DFT results

BN (P63/mmc), temperature: 1600 | PET-MAD corrected by r2SCAN, by classical dynamics at 300 K | linear thermal expansion coefficient at 300 K from molecular dynamics with a DFT-corrected potential 12.4 ×10⁻⁶ K⁻¹